First-principles data

YCdGa [Cmcm]
functional: PBEsol
volume: 21.6 Å³ per atom